| crystal | space group | method | result |
|---|---|---|---|
| FeGeNiSi | P2_1 | SevenNet-0 (machine-learned potential) | lowest optical phonon at the zone centre (negative if imaginary) 97.24 cm⁻¹ |
| NiAl | R-3m | rSCAN | density of states within about 0.4 eV of the Fermi level 0.414 states/eV per atom |